orthorhombic SiSe2, scheme: MBD, parts: chains by HSE06+TS → binding energy between chains from HSE06 with Tkatchenko–Scheffler dispersion 106 meV/Å